DFT results

## PuI$_{3}$ [Cmcm], ultrathin sheet, 1 ML
rVV10 results
remark: doubtful
work function: 5.48 eV

## Ca$_{2}$Fe$_{2}$Ge$_{2}$N [C2/m]
r2SCAN+rVV10 results
mean density of states in a window of roughly ±0.2 eV centred on E$_{F}$: 0.448 states/eV per atom

## ordered GaSe$_{0.5}$S$_{0.5}$ [R3m], substitutional Cl on the Se site, 1 out of 7
DFT (LDA) results
remark: doubtful
total spin moment m$_{s}$ of the cell: 0.001 Bohr magnetons
largest local magnetic moment (spin contribution): 0.000 Bohr magnetons

## Co$_{4}$PdNi [P$\bar{6}$m2]
EAM (force field) results
atomic volume: 11.8 Å³ per atom

## CoAu5, (101) film, about 11 Å thick ({331} on the underlying cubic axes)
DFT-r2SCAN results
mean density of states in a window of roughly ±0.2 eV centred on E$_{F}$: 0.407 states/eV per atom
spin polarisation in the vicinity of the Fermi level: -21.84 %
largest local magnetic moment (spin contribution): 2.164 Bohr magnetons

## Ba$_{2}$La$_{2}$CoTe$_{2}$O$_{12}$ [R$\bar{3}$], neutral Co-on-La antisite, supercell size: 38 atoms
DFT-r2SCAN results
mean radial displacement of the defect's first coordination shell (positive outward): -0.031 angstrom
maximum atomic displacement in the host lattice: 0.217 angstrom

## GdH$_{2}$O$_{2}$Cl [P2$_{1}$/m], substitutional La on the Gd site, 1 out of 4
DFT-r2SCAN results
total spin moment m$_{s}$ of the cell: 21 Bohr magnetons
largest local magnetic moment (spin contribution): 6.761 Bohr magnetons

## Fe5Pt5Pd2, (100) film, about 12 Å thick (on the ordered crystal's own axes), with Ni for the outermost Fe
DFT-PBEsol results
mean density of states in a window of roughly ±0.2 eV centred on E$_{F}$: 0.940 states/eV per atom
spin polarisation in the vicinity of the Fermi level: -44.11 %
largest local magnetic moment (spin contribution): 3.134 Bohr magnetons

## Cu$_{5}$Al$_{4}$ [I4/mmm], substitutional Ni on the Cu site (next to 4 Al and 8 Cu), 1 out of 15
DFT-HSE06 results
ΔE$_{sub}$: -0.79 eV

## Zn6S5Se [Cm], I substituting for S (site 3 of 5), 1 in 15
DFT-HSE06 results
computed largest spacing between adjacent energy levels near the Fermi level: 2.300 eV
computed electronic gap between occupied and empty levels: 0.000 eV

## Cu$_{3}$Ga$_{3}$S$_{2}$O$_{4}$ [P$\bar{1}$]
DFT-r2SCAN results
remark: doubtful: it includes the strain energy of another functional's geometry
ΔH$_{f}$: -1.10 eV/atom

## CuGaGe [F$\bar{4}$3m]
DFT-HSE06 results
remark: doubtful: it includes the strain energy of another functional's geometry
ΔH$_{f}$: 0.04 eV/atom

## SrPt$_{3}$ [R$\bar{3}$m], neutral Sr vacancy (20-fold site), supercell size: 36 atoms
r2SCAN+D3(BJ)-ATM results
mean density of states in a window of roughly ±0.4 eV centred on E$_{F}$: 0.553 states/eV per atom

## AuGa [Pnma], Si substituting for Ga, 6.25% Si
TPSS results
mean density of states in a window of roughly ±0.4 eV centred on E$_{F}$: 0.280 states/eV per atom

## CuAlSSe [Cc], P substituting for S, 1 in 10
DFT-HSE06 results
remark: doubtful: it includes the strain energy of another functional's geometry
ΔE$_{sub}$: 2.32 eV

## RuPt$_{3}$ [P4/mmm], (110) surface plane, 3.9 Å slab
DFT-PBEsol results
remark: doubtful
mean density of states in a window of roughly ±0.2 eV centred on E$_{F}$: 1.194 states/eV per atom

## BaMn$_{2}$As$_{2}$O [P4/mmm], neutral Mn vacancy, supercell size: 24 atoms
PBEsol+DMFT results
max. long-lived d moment (PM state): 3.764 Bohr magnetons
maximum short-time (τ = 0) d-shell moment: 3.913 Bohr magnetons

## ilmenite-type ZnGeO3 [R-3]
DFT-HSE06 results
lattice parameter a: 4.962 angstrom
unit cell dimension c: 13.90 angstrom
density ρ: 6.251 g/cm3
mean nearest-neighbor separation: 1.894 angstrom
smallest interatomic separation: 1.868 angstrom
measured: a = 4.957, c = 13.86 Å (ilmenite type, high-pressure phase)

## Cd4HgSTe4 [R3m], (11-20) surface, 6.8 Å film
EV93 results
ionisation energy: 4.97 eV

## Y$_{2}$Rh$_{2}$Zn [C2/c]
PET-OMat-S (machine-learned potential) results
atomic volume: 20.3 Å³ per atom

## CoAu8 [I4/mmm], (100) surface, 17.4 Å film
r2SCAN+rVV10 results
remark: not the ground state; doubtful: the reference from which the result counts may be unsound
surface energy per unit area: 1.32 J/m2

## Ni$_{2}$Cu$_{3}$Al$_{3}$ [P$\bar{6}$2m], neutral Al-on-Ni antisite, supercell size: 24 atoms
MS-PBEl results
mean density of states in a window of roughly ±0.4 eV centred on E$_{F}$: 0.221 states/eV per atom

## Ba$_{2}$Si$_{3}$ [Cmcm]
HSE12s results
mean density of states in a window of roughly ±0.4 eV centred on E$_{F}$: 0.409 states/eV per atom

## Mo2GaC [R3m], (11-20) surface, 4.5 Å film
DFT-HSE06 results
mean density of states in a window of roughly ±0.2 eV centred on E$_{F}$: 0.328 states/eV per atom